Computed values

At the GGA-PBEsol level, hexagonal La₂O₃ shows an average ε∞ of 4.873, an orientationally averaged refractive index in the long-wavelength limit of 2.207 and a Δn (ne − no) of -0.016. In the lab, La2O3 (P-3m1) shows an electronic permittivity of 4 (from refractive index squared) and a refractive index of 2.03 (at 589 nm).